Crystal  Symmetry  System  Functional  Remark  Result
the gas-phase dissociative electron attachment e⁻ + 4-MeC6H4NH2 → C7H8N⁻ (SMILES Cc1ccc([NH])cc1) + H  -  parent molecule: 4-methylaniline  ωB97M-V//ωB97X-D3(BJ)  not checked against measurements  thermochemical threshold energy at 0 K 2.39 eV
aqueous cleavage of the Si-B bond of SiH2(OH)-BH3⁻ (a cluster model of boron-doped silicon) by HF2⁻  -  3 further explicit waters, etchant at 1 mol/L, direct path with no adduct  PBE0-D3(BJ)/SMD//B3LYP-D4  this method missed its lab check; continuum solvation is poor at so high a charge  Gibbs energy barrier at 25 °C (largest rise from the reactants or any minimum reached first) 107.8 kJ/mol; log10 of the Eyring rate per bond in s⁻¹ (25 °C, 1 mol/L of etchant) -6.1
Cu(hfac)2 adsorbed on Al-terminated θ-CuAl2(001) precovered with 2.7 C2H5 per nm²  -  1.83 nm² cell, hfac: hexafluoroacetylacetonate  rev-vdW-DF2  the surface itself rearranges; it may split as it lands  longest O-C bond length within the adsorbate 1.49 Å; longest C-C bond length within the adsorbate 1.53 Å; longest C-F bond length within the adsorbate 1.42 Å
clean CoSi2(111) with the surface stacking sequence Si/Co/Si  -  surface Co atom (bonded to 7 Si, and to C of the adsorbate; 0.7 Å below the adsorbate-free surface's top heavy atom) beside intact adsorbed CO2, coverage 0.91 per nm²  r2SCAN ΔSCF on r2SCAN+rVV10 geometries  its lab check passed, but had no case like this  core-level Co 2p3/2 binding-energy shift (relative to the substrate's own line) 0.35 eV; initial-state part of the Co 2p3/2 shift (relative to the substrate's own line) 0.36 eV; final-state (screening) part of the Co 2p3/2 shift (relative to the substrate's own line) -0.01 eV
CO adsorbed on Al/Ni-terminated NiAl(110) precovered with 8.5 CO per nm²  -  0.94 nm² cell  r2SCAN+rVV10//rev-vdW-DF2  the same calculation in rev-vdW-DF2 missed its lab check on clean surfaces  adsorption energy (negative if bound) -0.42 eV; change in adsorption energy from the clean surface (positive if weaker) 1.04 eV
alpha-Al2O3  R-3c, #167  point defect O_i, net spin 1 μB at charge -1 and 0 μB at charge -2  HISS  one charge is never the lowest (negative U); from an extrapolated curve; such barriers missed their lab check, and real ones can be far lower  classical capture barrier from the configuration-coordinate curves (hole capture at charge -2) 0.26 eV
gas-phase reaction TaF3 → TaF2 + F  -  -  a collision-limit estimate on PBE0-D3(BJ) with Lindemann falloff  not checked against measurements; a ground state's spin is unsure; the products need a change of spin  log10 of an upper bound on the rate constant in s⁻¹ (300 °C, in 100 Pa of N2) -40.3
gas-phase reaction CH3C(CH2)CCH → CH2C(CH2)CCH + H  -  -  r2SCAN-D4//PBE0-D3(BJ)  not checked against measurements  reaction enthalpy at 298 K 348.5 kJ/mol
gas-phase abstraction Ru(EtCp)2 + OH → Ru(cyclo[C(CHCH3)CHCHCHCH])(EtCp) + H2O  -  -  ωB97X-D3(BJ)  -  C-H distance (reacting bond in the first reactant) 1.10 Å; C-H Mayer bond order (reacting bond in the first reactant) 0.94; Hirshfeld charge on the Ru in the first reactant 0.30 e; Hirshfeld charge on the C at the reaction site in the first reactant -0.07 e
single Y adatom on a free-standing pristine 1T-PtS2 monolayer  -  -  RPBE on r2SCAN+rVV10 geometries  the same calculation in r2SCAN+rVV10 missed its lab check  binding energy (at its deepest site, against the free atom, positive if bound) 5.38 eV; energy relative to the free atom (at the transition state for passing through) -2.72 eV
bare W(110) slab  -  HfCl4 adsorbed on a full inhibitor layer of N,N-dimethylaniline (bound by PhNMe2 → C8H10N* + ½ H2; 2.0 per nm²), less one molecule per cell,, 1.48 nm² cell  transition-state theory on optB88-vdW//r2SCAN+rVV10  not checked against measurements; with estimated vibrations  Arrhenius activation energy of molecular desorption (250 °C) 3.17 eV; log10 of the rate constant of molecular desorption in s⁻¹ (150 °C) -19.5; log10 of the rate constant of molecular desorption in s⁻¹ (250 °C) -12.2; log10 of the rate constant of molecular desorption in s⁻¹ (350 °C) -7.3
a-In–Ga–Zn–O with cation ratio In:Ga:Zn = 2:1:2  -  O atom (bonded to 1 In, 1 Ga and 1 Zn; 2.77 Å from the defect) at an O vacancy holding one H (charge +1; as H on metal; the missing O was bonded to 2 In, 1 Ga and 1 Zn; nearest metals Zn at 1.9 Å, In at 2.2 Å, Ga at 2.4 Å, In at 2.6 Å and Zn at 3.1 Å)  DFT (r2SCAN)  such values missed their lab check; a learned potential made the glass  quadrupole coupling C_Q of ¹⁷O 5.06 MHz; field-gradient asymmetry η 0.22